Ta3Zr2C3Si2 (R3m) by PET-OMAD-S (machine-learned potential) (remark: without LO-TO splitting) → top optical phonon 640 cm-1
Li2BaMgP2O8 (P-3) by PBE (remark: doubtful) → hole mass (harmonic mean over directions) 3.106 m_e
Pb2FeBiO6 (Fm-3m), at 4 GPa by PBE → net moment 0.30 μB/atom
Sc3AlN4 (C2/m), +6.75% shear strain between [100] and [010] by r2SCAN → lowest optical phonon at the zone centre (negative if imaginary) 153.7 cm⁻¹